Simulation summary

| Compound | Case | Method | Remark | Result |
|---|---|---|---|---|
| InGaZnO$_{4}$ quenched into the amorphous state at 3 K ps⁻¹ | mean spectrum of 64 random O atoms, free of defects, 1 eV spectral broadening, measured ZnO peak used as the energy calibration standard | LAK with a full core hole on r2SCAN geometries | not checked against measurements; a learned potential made the glass | peak cross-section of the O K-edge absorption (the only peak) 0.95 Mb |
| a-InGaZnO (In:Ga:Zn = 1:4:1) | O atom (neighbours Ga at 1.84 Å (which has 5 O), Ga at 2.09 Å (6 O), In at 2.20 Å (5 O), Ga at 2.25 Å (4 O); 2.43 Å from the defect) at an O vacancy (charge 0; the missing O was bonded to 3 Ga; nearest metals Ga at 1.5 Å, Ga at 1.7 Å, Ga at 2.3 Å, Ga at 3.1 Å and Zn at 3.1 Å), 1 eV broadening applied, energy calibrant: measured ZnO peak | r2SCAN with half a core hole | not checked against measurements; a learned potential made the glass | peak cross-section of the O K-edge absorption (1st of 3 peaks) 0.88 Mb; peak cross-section of the O K-edge absorption (2nd of 3 peaks) 0.94 Mb; peak cross-section of the O K-edge absorption (3rd of 3 peaks) 1.22 Mb |
| amorphous In-Zn-O with In:Zn = 2:1 | O atom (neighbours Zn at 2.03 Å (which has 4 O), In at 2.17 Å (5 O), In at 2.18 Å (5 O), In at 2.31 Å (5 O)), defect-free, melt-quenched sample 4, broadened by 1 eV, energy scale aligned to the experimental peak of ZnO | r2SCAN with a full core hole | not checked against measurements; a learned potential made the glass | peak cross-section of the O K-edge absorption (1st of 2 peaks) 1.18 Mb; peak cross-section of the O K-edge absorption (2nd of 2 peaks) 0.78 Mb |
| amorphous Ga-Zn oxide (Ga:Zn = 2:1) | O atom (neighbours Ga at 1.87 Å (which has 4 O), Ga at 1.94 Å (4 O), Zn at 2.06 Å (3 O), Zn at 2.07 Å (5 O); 3.0 Å from the defect) at an O vacancy (charge 0; the missing O was bonded to 2 Ga and 1 Zn; nearest metals Zn at 1.3 Å, Ga at 1.6 Å, Ga at 2.8 Å, Ga at 3.2 Å and Ga at 3.5 Å), 1 eV broadening, energy scale calibrated to ZnO's measured peak | LAK with a full core hole on r2SCAN geometries | not checked against measurements; a learned potential made the glass; includes a lasting rearrangement of the glass | peak cross-section of the O K-edge absorption (1st of 2 peaks) 1.15 Mb; peak cross-section of the O K-edge absorption (2nd of 2 peaks) 0.55 Mb |
| a-InGaZnO (In:Ga:Zn = 3:2:1) | O atom (of a hydroxyl; neighbours Zn at 2.14 Å (which has 5 O), In at 2.18 Å (5 O), In at 2.36 Å (6 O), In at 2.50 Å (6 O); H at 0.978 Å; 0.98 Å from the defect) at interstitial H (charge +1; as a hydroxyl; nearest metals In at 2.3 Å, In at 2.5 Å, In at 2.6 Å, Zn at 2.7 Å and In at 2.8 Å), 1 eV broadening applied, energy calibrant: measured ZnO peak | r2SCAN with half a core hole | not checked against measurements; a learned potential made the glass | peak cross-section of the O K-edge absorption (1st of 3 peaks) 0.53 Mb; peak cross-section of the O K-edge absorption (2nd of 3 peaks) 1.26 Mb; peak cross-section of the O K-edge absorption (3rd of 3 peaks) 1.29 Mb |
| amorphous In-Ga-O with In:Ga = 1:5 | O atom (of a hydroxyl; neighbours Ga at 1.91 Å (which has 4 O), Ga at 1.97 Å (5 O); H at 0.999 Å; 1.0 Å from the defect) at interstitial H (charge +1; as a hydroxyl; nearest metals Ga at 2.3 Å, Ga at 2.4 Å, Ga at 2.5 Å, In at 3.1 Å and In at 3.2 Å), 1 eV broadening applied, energy calibrant: measured ZnO peak | r2SCAN with a full core hole | not checked against measurements; a learned potential made the glass | peak cross-section of the O K-edge absorption (1st of 2 peaks) 0.97 Mb; peak cross-section of the O K-edge absorption (2nd of 2 peaks) 1.77 Mb |
| amorphous Ga-Zn-O with Ga:Zn = 5:1 | O atom (neighbours Ga at 1.81 Å (which has 4 O), Ga at 1.89 Å (5 O), Ga at 2.02 Å (5 O)), defect-free, melt-quenched sample 1, broadened by 1 eV, energy scale aligned to the experimental peak of ZnO | r2SCAN with half a core hole | not checked against measurements; a learned potential made the glass | peak cross-section of the O K-edge absorption (1st of 3 peaks) 1.21 Mb; peak cross-section of the O K-edge absorption (2nd of 3 peaks) 0.82 Mb; peak cross-section of the O K-edge absorption (3rd of 3 peaks) 0.57 Mb |
| amorphous Ga-Zn-O with Ga:Zn = 1:2 | O atom (neighbours Ga at 1.87 Å (which has 4 O), Ga at 1.91 Å (4 O), Ga at 2.01 Å (5 O), Zn at 2.37 Å (4 O); 2.94 Å from the defect) at an O vacancy (charge 0; the missing O was bonded to 1 Ga and 2 Zn; nearest metals Ga at 1.5 Å, Zn at 1.5 Å, Zn at 1.9 Å, Ga at 3.0 Å and Zn at 3.3 Å), 1 eV broadening applied, energy calibrant: measured ZnO peak | r2SCAN with a full core hole | not checked against measurements; a learned potential made the glass | peak cross-section of the O K-edge absorption (1st of 3 peaks) 1.43 Mb; peak cross-section of the O K-edge absorption (2nd of 3 peaks) 0.84 Mb; peak cross-section of the O K-edge absorption (3rd of 3 peaks) 0.53 Mb |
| amorphous In-Ga-Zn oxide (In:Ga:Zn = 2:2:1) | O atom (neighbours Ga at 1.95 Å (which has 5 O), Ga at 2.01 Å (5 O), In at 2.18 Å (6 O), In at 2.42 Å (5 O)), defect-free, quenched sample 5, 1 eV broadening, energy scale calibrated to ZnO's measured peak | LAK with a full core hole on r2SCAN geometries | not checked against measurements; a learned potential made the glass | peak cross-section of the O K-edge absorption (1st of 2 peaks) 1.06 Mb; peak cross-section of the O K-edge absorption (2nd of 2 peaks) 1.08 Mb |
| amorphous Ga-Zn oxide (Ga:Zn = 1:1) | O atom (neighbours Ga at 1.84 Å (which has 4 O), Zn at 1.89 Å (4 O), Zn at 2.07 Å (4 O)), defect-free, quenched sample 7, 1 eV broadening, energy scale calibrated to ZnO's measured peak | LAK with a full core hole on r2SCAN geometries | not checked against measurements; a learned potential made the glass | peak cross-section of the O K-edge absorption (1st of 4 peaks) 0.94 Mb; peak cross-section of the O K-edge absorption (2nd of 4 peaks) 1.02 Mb; peak cross-section of the O K-edge absorption (3rd of 4 peaks) 0.74 Mb; peak cross-section of the O K-edge absorption (4th of 4 peaks) 0.38 Mb |
| amorphous In-Zn-O with In:Zn = 1:2 | O atom (of a hydroxyl; neighbours Zn at 1.95 Å (which has 4 O), Zn at 1.99 Å (4 O), Zn at 2.04 Å (4 O); H at 1.030 Å; 1.03 Å from the defect) at interstitial H (charge +1; as a hydroxyl; nearest metals Zn at 2.4 Å, Zn at 2.6 Å, Zn at 2.6 Å, Zn at 2.6 Å and Zn at 2.7 Å), 1 eV broadening applied, energy calibrant: measured ZnO peak | LAK with a full core hole on r2SCAN geometries | not checked against measurements; a learned potential made the glass; the structure isn't a minimum in HSE06 | peak cross-section of the O K-edge absorption (1st of 3 peaks) 0.91 Mb; peak cross-section of the O K-edge absorption (2nd of 3 peaks) 1.34 Mb; peak cross-section of the O K-edge absorption (3rd of 3 peaks) 0.56 Mb |
| a-InGaZnO (In:Ga:Zn = 2:3:1) | O atom (of a hydroxyl; neighbours In at 2.23 Å (which has 6 O), In at 2.26 Å (5 O), In at 2.40 Å (6 O); H at 0.984 Å; 0.98 Å from the defect) at interstitial H (charge +1; as a hydroxyl; nearest metals Ga at 2.5 Å, In at 2.6 Å, In at 2.6 Å, In at 2.8 Å and Zn at 3.2 Å), 1 eV broadening applied, energy calibrant: measured ZnO peak | r2SCAN with half a core hole | not checked against measurements; a learned potential made the glass; includes a lasting rearrangement of the glass | peak cross-section of the O K-edge absorption (1st of 2 peaks) 0.89 Mb; peak cross-section of the O K-edge absorption (2nd of 2 peaks) 1.63 Mb |
| a-InGaZnO (In:Ga:Zn = 1:2:1) | O atom (neighbours Ga at 1.85 Å (which has 4 O), Ga at 1.87 Å (4 O), Zn at 1.94 Å (3 O); 2.62 Å from the defect) at an O vacancy (charge 0; the missing O was bonded to 2 In, 1 Ga and 1 Zn; nearest metals Zn at 1.7 Å, In at 2.1 Å, In at 2.1 Å, Ga at 2.5 Å and In at 3.3 Å), 1 eV broadening applied, energy calibrant: measured ZnO peak | LAK with a full core hole on r2SCAN geometries | not checked against measurements; a learned potential made the glass | peak cross-section of the O K-edge absorption (1st of 4 peaks) 1.04 Mb; peak cross-section of the O K-edge absorption (2nd of 4 peaks) 0.98 Mb; peak cross-section of the O K-edge absorption (3rd of 4 peaks) 0.35 Mb; peak cross-section of the O K-edge absorption (4th of 4 peaks) 0.43 Mb |
| a-InGaZnO (In:Ga:Zn = 1:1:2) | O atom (neighbours Ga at 1.82 Å (which has 4 O), Zn at 1.93 Å (4 O), Ga at 1.93 Å (4 O); 2.91 Å from the defect) at an O vacancy (charge 0; the missing O was bonded to 2 In and 1 Ga; nearest metals Ga at 1.5 Å, In at 1.7 Å, In at 2.2 Å, Ga at 3.3 Å and Ga at 3.5 Å), 1 eV broadening applied, energy calibrant: measured ZnO peak | r2SCAN with half a core hole | not checked against measurements; a learned potential made the glass | peak cross-section of the O K-edge absorption (1st of 2 peaks) 1.23 Mb; peak cross-section of the O K-edge absorption (2nd of 2 peaks) 0.79 Mb |
| amorphous Ga-Zn-O with Ga:Zn = 1:5 | O atom (neighbours Zn at 1.92 Å (which has 4 O), Zn at 1.96 Å (4 O), Zn at 1.96 Å (4 O), Zn at 2.00 Å (4 O)), defect-free, melt-quenched sample 7, broadened by 1 eV, energy scale aligned to the experimental peak of ZnO | r2SCAN with a full core hole | not checked against measurements; a learned potential made the glass | peak cross-section of the O K-edge absorption (1st of 4 peaks) 0.92 Mb; peak cross-section of the O K-edge absorption (2nd of 4 peaks) 1.09 Mb; peak cross-section of the O K-edge absorption (3rd of 4 peaks) 0.48 Mb; peak cross-section of the O K-edge absorption (4th of 4 peaks) 0.44 Mb |
| amorphous In-Zn-O with In:Zn = 5:1 | O atom (neighbours Zn at 1.92 Å (which has 4 O), In at 2.04 Å (4 O), In at 2.07 Å (5 O)), defect-free, melt-quenched sample 4, broadened by 1 eV, energy scale aligned to the experimental peak of ZnO | r2SCAN with a full core hole | not checked against measurements; a learned potential made the glass | peak cross-section of the O K-edge absorption (1st of 4 peaks) 1.05 Mb; peak cross-section of the O K-edge absorption (2nd of 4 peaks) 0.61 Mb; peak cross-section of the O K-edge absorption (3rd of 4 peaks) 0.60 Mb; peak cross-section of the O K-edge absorption (4th of 4 peaks) 0.46 Mb |
| In$_{2}$O$_{3}$ in the amorphous state | O atom (neighbours In at 2.11 Å (which has 6 O), In at 2.11 Å (6 O), In at 2.27 Å (6 O), In at 2.64 Å (6 O)), defect-free, melt-quenched sample 5, broadened by 1 eV, energy scale aligned to the experimental peak of ZnO | r2SCAN with a full core hole | not checked against measurements; a learned potential made the glass | peak cross-section of the O K-edge absorption (1st of 4 peaks) 1.20 Mb; peak cross-section of the O K-edge absorption (2nd of 4 peaks) 0.58 Mb; peak cross-section of the O K-edge absorption (3rd of 4 peaks) 0.74 Mb; peak cross-section of the O K-edge absorption (4th of 4 peaks) 0.32 Mb |